Simulation summary

When Hg4SiS6 (Cc) is calculated with r²SCAN, the CBM effective mass is 0.15 m0.

When MnZrSnSe3 (manganese zirconium tin selenide) (Cmcm, no. 63) is calculated with r2SCAN+rVV10, the formation energy per atom is -0.91 eV per atom.

When MnV2TeO7 (P-1) is calculated with r2SCAN+U, the spin splitting between the valence band edges is 1.94 eV and the CBM offset between the two spin channels is 0.87 eV.

We ran r²SCAN on intermetallic Ta2CrPt9 (P4/mmm, no. 123) and found that its mean atoms-in-molecules (AIM) charge on Ta is 1.86 e, its mean atoms-in-molecules (AIM) charge on Cr is 1.08 e and its mean atoms-in-molecules (AIM) charge on Pt is -0.53 e.

We ran r²SCAN on V3Fe2N (vanadium iron nitride) (P4_132, no. 213) and found that its atomic volume is 11.2 Å3/atom.

When calcium copper silicate (CaCuSi4O10) (P4/ncc, no. 130) is calculated with r2SCAN+U, the main component V_zz of the EFG tensor at Ca is 0.56 ×10²¹ V/m², the Ca quadrupolar asymmetry parameter η_Q is 0.00, the magnitude of e²qQ/h at the Ca site is 0.549 MHz, the frequency of the uppermost Ca NQR line is 0.118 MHz, the main component V_zz of the EFG tensor at Cu is -8.27 ×10²¹ V/m² and the Cu quadrupolar asymmetry parameter η_Q is 0.00.

We ran r²SCAN on Mg6PdIn5 (Cmmm) and found that its palladium 4d occupation number per atom is 9.5, its normalized first moment of the occupied Pd 4d projected density of states about E_F is -3.06 eV, its indium 5s occupation number per atom is 1.5, its normalized first moment of the occupied In 5s projected density of states about E_F is -5.52 eV, its indium 5p occupation number per atom is 2.9 and its normalized first moment of the occupied In 5p projected density of states about E_F is -2.94 eV.

We ran r²SCAN on intermetallic Sr3Ag3Al (C2/m, no. 12) and found that its mean Sr Bader volume is 22.9 Å³, its mean Ag Bader volume is 38.0 Å³ and its mean Al Bader volume is 20.9 Å³.